Simulation summary

r²SCAN gives Pt4NiSr2Ge3 in P-4m2 a DOS at the Fermi level of 0.52 per eV per atom. r2SCAN+U shifted to the HSE06 gap gives Cr7P6O24 in P-1 a n (λ = 589 nm, E at 41° to a) of 1.85, a principal index of refraction at λ = 589 nm with vibration direction 47° from c of 1.88 and a refractive index at 589 nm in a direction 33° from the b axis of 1.90. r²SCAN predicts that VTiNaS4 in Cm has an electric field gradient (EFG) V_zz at sodium nuclei of -0.72 ×10²¹ V/m², an EFG asymmetry parameter η at the Na site of 0.24, a Na NQCC (absolute value) of 1.81 MHz, a maximum sodium nuclear quadrupole resonance (NQR) frequency of 0.913 MHz, an electric field gradient (EFG) V_zz at titanium nuclei of -1.72 ×10²¹ V/m² and an EFG asymmetry parameter η at the Ti site of 0.10. r²SCAN predicts that InPdThLi in F-43m has a computed E_g^dir of 0.44 eV and a computed E_g (with SOC) of 0.12 eV.